First-principles data

Formula & Symmetry & System & Method & Remark & Result \\
\hline
Ba5Ti2N6 & P-1 & - & DFT-r2SCAN & - & heat of formation -1.23 eV atom⁻¹ \\
BaZn2O3 & Immm, no. 71 & Ga interstitial & a hydrogen-like model (on r2SCAN's band mass) & a hydrogen-like estimate & depth of the donor charge transition level from the CBM 0.01 eV \\
Zr4Zn2O (111) surface & Fd-3m, no. 227 & - & DFT-r2SCAN & - & non-dissociative H2O adsorption energy with the r2SCAN functional -0.86 eV \\
Ag24Mg7CdF48 & P-1 & - & DFT-r2SCAN & - & density 5.85 g/cm³; energy above the convex hull of competing phases 31 meV per atom; energy of cohesion 3.49 eV atom⁻¹ \\